Simulation summary

Crystal & Space group & System & Theory & Remark & Result \\
\hline
NH2/NH-terminated β-Si3N4(0001) with 6.0 NH2 nm⁻² and 6.0 NH nm⁻² & - & O atom (in a molecule with no bond to the surface; bonded to C; accepting an H bond from N) of intact adsorbed acetic acid, adsorbate coverage of 0.67 per nm² & HSE06 ΔSCF on r2SCAN+rVV10 geometries & its lab check passed, but had no case like this & O 1s core-electron binding energy (CEBE) from the adsorbate-free substrate's vacuum level on a scale anchored to one measured line 535.81 eV \\
Si-I & - & Ga–Ga complex (Ga_Si–Ga_Si), charge -1, spin 1/2, about D3d symmetry, nucleus: Si with 4 Si at 2.34 to 2.36 Å, 3.88 Å from the atom with the most spin, mean of 12 alike & PBEsol on HSE06 geometries & - & local spin population from Voronoi analysis 0.002 electrons \\
InGaZnO4 (amorphous) & - & O atom (bonded to 2 In and 1 Ga; 3.43 Å from the defect) at an O vacancy (charge +2; the missing O was bonded to 3 In and 1 Ga; nearest metals In at 2.2 Å, Ga at 2.2 Å, In at 2.4 Å, In at 2.9 Å and Zn at 3.5 Å) & r²SCAN & such values missed their lab check; a learned potential made the glass & ¹⁷O QCC (C_Q) 4.13 MHz; quadrupolar asymmetry 0.30 \\
a-InGaZnO (In:Ga:Zn = 10:1:1) & - & In atom (neighbours O at 2.14, 2.16, 2.17, 2.18, 2.18 and 2.39 Å; nearest metal Ga at 3.02 Å; 5.08 Å from the defect) at an O vacancy (charge +1; the missing O was bonded to 3 In; nearest metals In at 1.7 Å, In at 2.2 Å, In at 2.3 Å, In at 3.2 Å and In at 3.6 Å) & r²SCAN & a learned potential made the glass; this form is never the stable one in HSE06 & integrated s spin density within the atom's PAW sphere 0.002 electrons; atomic p spin population (PAW sphere) 0.001 electrons; net spin of d character in the atom's projector augmented-wave sphere 0.001 electrons \\
w-Al0.67Sc0.33N with 12.5% O on the anion sublattice and 4.17% compensating vacancies on the cation sublattice & - & unstressed, one Al30Sc16N42O6 SQS, +P to −P along the lowest unconstrained path located, 48 f.u. switched & HSE06 on r2SCAN+rVV10 geometries & not checked against measurements & ΔE_sw (switching barrier) 64.7 meV per formula unit \\
reaction of adsorbed N,N'-diisopropylacetamidinate with adsorbed NH3 to give adsorbed N,N'-diisopropylacetamidine and adsorbed NH2 on Co(0001) & - & HiPr-amd: N,N'-diisopropylacetamidine, iPr-amd: N,N'-diisopropylacetamidinate & r2SCAN+rVV10//rev-vdW-DF2 & the same calculation in rev-vdW-DF2 missed its lab check & ΔE‡ from the separately adsorbed reactants 1.04 eV \\
Co native oxide surface model: wurtzite CoO(0001), 5.7 OH/nm², all bridging & - & H2 adsorbed on a full inhibitor layer of acetic acid (bound by AcOH + OH* → C2H3O2* + H2O; 5.7 per nm²), slab cell with a surface area of 1.40 nm² & r2SCAN+rVV10 & - & change in the cell's dipole moment on adsorption (positive if its positive end points outward) -0.02 e Å; vibrational zero-point term in the adsorption energy 0.07 eV; adsorption entropy ΔS_ads at 250 °C and 1 bar, harmonic approximation -86 J/(mol K) \\
filled skutterudite LaRu4P12 & - & r2SCAN-optimized geometry & HSE06 + Boltzmann transport with a constant mean free path & the same calculation in r2SCAN missed its lab check & initial slope dρ_H/dB of the ordinary Hall resistivity at 295 K (negative if electron-like) -1.49 ×10⁻¹⁰ m³/C \\
a-HfO2 slab with 6.7 surface OH per nm² & - & reaction [C2H5O]* + MoCl5 → Cl* + [C2H5O]MoCl4 at a full inhibitor layer of ethanol (bound by EtOH + OH* → C2H5O* + H2O; 5.9 per nm²), slab cell with a surface area of 1.19 nm² & HSE06-D3(BJ)//r2SCAN+rVV10 & not checked against measurements; an unconfirmed saddle; one patch of a glass that a learned potential made & ΔE‡ relative to the separated reactants 0.32 eV \\
bare NiSi(010), in the setting Pnma, whose b is the shortest axis & - & surface Ni atom (bonded to 6 Si, and to Mo of the adsorbate; 1.3 Å below the adsorbate-free surface's top heavy atom) beside intact adsorbed MoO2Cl2, coverage 0.89 per nm² & r2SCAN+rVV10 & the thin slab distorts; the surface is metastable, as it has a lower form & min. Ni-Si bond distance 2.29 Å; longest Ni-Si bond distance 2.53 Å; r(Ni_surf–Mo_ads) 2.95 Å \\
regular Si-Si bond with added F near the interface of SiO2 on Si(001) & - & depth in a-SiO2 = 0.2 Å, relative to interface 2 & r²SCAN & one site in one model; the passivant doesn't stay bonded at the defect; not checked against measurements & defect passivation energy with chemical potentials set by F2 molecules (Fermi energy at Si midgap, negative if exothermic) -2.90 eV; defect passivation energy with HF as the reactant and 1/2 H2 as the byproduct (Fermi energy at the center of the silicon bandgap, negative if exothermic) -0.09 eV \\
trigonal Pd2Al3 & P-3m1 & antisite disorder, long-range order parameter S = 0.00, with 1 fully ordered and 0 fully disordered, static lattice, directionally averaged & PBEsol + Kubo-Greenwood & not checked against measurements; the lattice partly rebuilt itself on relaxing; a cell changed shape, which a film might not allow; not fully relaxed & residual resistivity ρ_0 113 μΩ·cm \\
pristine Ru(0001) & - & reaction [C5H7O2]* + Ru(cymene)(chd) → [C5H7O2]Ru(cymene)* + chd (Ru(cymene)(chd) = (1,3-cyclohexadiene)(p-cymene)ruthenium) at a full inhibitor layer of acetylacetone (enol) (bound by Hacac → C5H7O2* + ½ H2; 2.5 per nm²), slab cell with a surface area of 1.57 nm² & optB88-vdW//r2SCAN+rVV10 & not checked against measurements; from a constrained structure, not a true saddle; the products lie above the transition state & ΔE‡ relative to the separated reactants 1.13 eV \\
an O vacancy in amorphous In-Ga-Zn oxide (In:Ga:Zn = 5:1:3) & - & 168-atom sample no. 6 & r²SCAN & a learned potential made the glass; not checked against measurements & E_m (long-range, from the deepest site), q = +2 1.15 eV \\
bare Cu(111) & - & bis(ethylcyclopentadienyl)ruthenium adsorbed on a full inhibitor layer of 3-hexyne (bound by hexyne → C6H9* + ½ H2; 2.7 per nm²), less one molecule per cell,, 1.48 nm² cell, gas at 10 Pa & transition-state theory on r2SCAN+rVV10 & not checked against measurements; with estimated vibrations & log10 of the equilibrium site occupancy (fraction of sites) by the intact molecule at 250 °C, neglecting reactions -5.2 \\
Sb-doped 3C-SiC (F-43m, 7.6×10²⁰ cm⁻³, 1.56% of C sites substituted) & - & neutral dopants arranged periodically, fixed undoped r2SCAN cell, without spin-orbit interaction & TASK on r2SCAN geometries & not checked against measurements; the Fermi level is uncertain & Fermi level position with respect to the conduction band edge (E_F − E_c) 0.379 eV \\
4H-SiC & - & 4H polytype, atom: C with 4 Si at 1.89 Å & r2SCAN ΔSCF & such values missed their lab check & C 1s core-level binding energy shift relative to the average over C sites in the perfect crystal 0.03 eV \\
bcc Fe & Im-3m & P at a substitutional site & RPBE & this method missed its lab check & relaxation volume 0.8 Å3; biaxial strain coefficient of the formation energy, (110) plane, tensile strain positive -10 meV/%; formation energy change per unit tensile strain under [100] uniaxial stress -3 meV/% \\
pristine W(110) & - & tetrakis(dimethylamido)hafnium adsorbed on a full inhibitor layer of butylphosphonic acid (bound by BuPO3H2 → PC4H10O3* + ½ H2; 5.4 per nm²), 1.48 nm² slab cell, gas phase at 10 Pa & transition-state theory on rev-vdW-DF2//r2SCAN+rVV10 & not checked against measurements; with estimated vibrations & log10 of the equilibrium site occupancy (fraction of sites) by the intact molecule at 250 °C, neglecting reactions -9.9 \\
hydroxylated m-ZrO2(-111) with 4.5 × 10¹⁴ bridging OH/cm² & - & reaction O-H* + Ru(EtCp)2 → O-Ru(EtCp)* + EtCpH (Ru(EtCp)2 = bis(ethylcyclopentadienyl)ruthenium), slab cell with a surface area of 1.33 nm² & r2SCAN+rVV10 & this method missed its lab check on barriers & activation barrier relative to the adsorbed state 1.88 eV; ΔE‡ relative to the separated reactants 0.79 eV \\
gas-phase ion-pair formation e⁻ + SnCl(NMe2) → Sn(NMe2)⁺ + Cl⁻ + e⁻ & - & - & B2GP-PLYP-D3(BJ)//ωB97X-D3(BJ) & not checked against measurements & thermochemical onset at 0 K 6.85 eV \\
Σ3 (112)[1-10] symmetric tilt grain boundary in CsCl-type RhAl & - & - & PBEsol & not checked against measurements & work of separation 4.13 J m⁻² \\
amorphous In-Zn oxide (In:Zn = 1:1) & - & O atom (neighbours Zn at 1.87 Å (which has 4 O), In at 2.08 Å (6 O), In at 2.20 Å (6 O); 2.63 Å from the defect) at an O vacancy (charge +1; the missing O was bonded to 1 In and 3 Zn; nearest metals In at 1.8 Å, Zn at 1.9 Å, Zn at 2.2 Å, Zn at 2.6 Å and Zn at 3.3 Å) & LAK on r2SCAN geometries & a learned potential made the glass; it may ionize in a larger cell; this form is never the stable one in HSE06 & integrated s spin density within the atom's PAW sphere 0.006 electrons; atomic p spin population (PAW sphere) 0.058 electrons \\
the bcc Mo(110) / 7.1 H atoms per nm² / bcc Mo(110) junction & - & listed from the bottom up, close-packed rows parallel & r²SCAN & this method missed its lab check; an idealized interface & work of separation along the weakest cleavage plane 4.51 J m⁻² \\